{"compound": "GaTiTaO6", "space_group": "#102", "method": "r2SCAN", "electron effective mass [m_e]": 1.20}
{"compound": "Ag2Au6Zn", "space_group": "P42/mnm", "method": "r2SCAN", "Im ε_inter at ħω = 0.5 eV": 99, "Im ε_inter at ħω = 0.75 eV": 35, "Im ε_inter at ħω = 1 eV": 16, "Im ε_inter at ħω = 1.25 eV": 8.5, "Im ε_inter at ħω = 1.5 eV": 5.3, "Im ε_inter at ħω = 2 eV": 2.6}
{"compound": "Sc2PtZn16", "space_group": "#160", "method": "r2SCAN", "partial DOS of Sc 3d states at E_F per eV and Sc atom": 1.17, "partial DOS of Pt 5d states at E_F per eV and Pt atom": 0.22, "partial DOS of Zn 3d states at E_F per eV and Zn atom": 0.008}
{"compound": "CaFeInO4", "space_group": "#63", "method": "r²SCAN+U", "energy separation to the next valence band of the same spin [eV]": 0.08}
{"compound": "KTl2ZnF5", "space_group": "#71", "method": "r²SCAN shifted to the HSE06 gap", "refractive index at 589 nm for light polarized along a": 1.84, "refractive index n_b at 589 nm": 1.82, "c-axis refractive index at 589 nm": 1.78}
{"compound": "RbMgVCl6", "space_group": "#5", "method": "r²SCAN+U+rVV10", "calculated direct gap E_g^dir [eV]": 1.58}
{"compound": "Ba6Te3SeBr2", "space_group": "#12", "method": "r²SCAN+rVV10", "worst-axis resistivity scaling figure of merit ρ_0 × λ [×10⁻¹⁶ Ω m²]": 37.6}
{"compound": "C24H28N4O14", "space_group": "#1", "method": "r²SCAN+rVV10", "calculated direct gap E_g^dir [eV]": 1.84}
{"compound": "Y3Ag5", "space_group": "#189", "method": "r2SCAN", "volume-specific absorption cross-section σ_abs/V of a small sphere in H₂O (400–700 nm) [μm²/μm³]": 29, "volume-specific absorption cross-section σ_abs/V of a small sphere in H₂O (700–1350 nm) [μm²/μm³]": 6.7}
{"compound": "Rb2Sn(IO3)6", "space_group": "R-3", "method": "r2SCAN", "single-crystal elastic constant C15 [GPa]": 4.1}
{"compound": "perovskite YGaO3", "space_group": "#62", "method": "r²SCAN+SOC", "r2SCAN band gap with spin-orbit coupling [eV]": 4.80}
{"compound": "LaMnO4", "space_group": "#14", "method": "r²SCAN+U", "average Bader charge of La [e]": 2.27, "average Bader charge of Mn [e]": 1.98, "average Bader charge of O [e]": -1.06}